DFT results

Compound	Case	Functional	Remark	Isotropic part of the ²⁹Si hyperfine tensor [MHz]	Anisotropic part b of the silicon-29 hyperfine interaction (where A∥ = a + 2b) [MHz]
Si	substitutional Ag (Ag_{Si}), charge -1, spin 1, about C3v symmetry, nucleus: Si with 4 Si at 2.36 Å, 7.69 Å from the atom with the most spin, mean of 6 alike	DD-PBE0 on HSE06 geometries	the ground state is unsure; the isotropic part lacks core polarization	-4.48	-0.99